DFT results

| Compound | Symmetry | Method | Result |
|---|---|---|---|
| KRbAuBr3Cl | Pm | N12 | volume 35.7 Å³ per atom |
| Pt₃TeSSe₄ | No. 8 | HSE06+D3(BJ) | density of states within about 0.4 eV of the Fermi level 0.147 states/eV per atom |